Calculated properties

At the r2SCAN level, Sc2Mg6Zr (P6/mmm) shows a main component Vzz of the EFG tensor at Sc of -2.88 ×10²¹ V/m², a ηQ(Sc) of 0.00, a Sc quadrupolar coupling magnitude of 15.3 MHz, a highest Sc NQR frequency of 3.28 MHz, a main component Vzz of the EFG tensor at Mg of 1.12 ×10²¹ V/m² and a ηQ(Mg) of 0.34.
According to r2SCAN, ScAl2B28 (P1) has a Pugh's ratio B/G of 0.98, a longitudinal sound velocity of 12.9 km/s, a transverse sound velocity of 8.50 km/s, a vm of 9.31 km/s, a TD of 1393 K and a minimum lattice contribution to the thermal conductivity of 4.2 W m⁻¹ K⁻¹.
According to r2SCAN, Lu(CH3ON)2(HCO2)3 (C2) has a number of electrons in occupied 4f states per Lu atom of 14, a barycentre of the filled part of the Lu 4f band referenced to the valence band edge Ev of -1.86 eV, a number of electrons in occupied 2p states per C atom of 2.0, a barycentre of the filled part of the C 2p band referenced to the valence band edge Ev of -5.70 eV, a number of electrons in occupied 2p states per O atom of 4.7 and a barycentre of the filled part of the O 2p band referenced to the valence band edge Ev of -2.86 eV.
At the r2SCAN+rVV10 level, C7H8N2O4S (P-1) shows a C24 of 0.7 GPa, a C25 of 2.1 GPa, a C26 of 4.6 GPa, a C34 of -1.5 GPa, a C35 of 8.3 GPa and a C36 of -0.9 GPa.
According to r2SCAN, Ni3Pd3Pt2 (Immm) has a site-resolved magnetic moment (Pt) of 0.31 μ_B.
At the r2SCAN level, Nd3MnAlS7 (P63) shows a maximum atomic-sphere spin moment excluding 4f moments of 4.22 μ_B, an average spin splitting within 1 eV below the valence band maximum of 0.018 eV, an average spin splitting within 1 eV above the conduction band minimum of 0.018 eV and an energy difference E_non-AM − EAM between the most stable non-altermagnetic and altermagnetic orders of 0.0 meV per magnetic atom.
At the r2SCAN level, V2MoZn (Cmmm) shows an E_form of -0.04 eV atom⁻¹.
According to r2SCAN+rVV10, La4P2TeSe (P2/m) has a density of states at the Fermi level with spin-orbit coupling of 0.41 per eV per atom.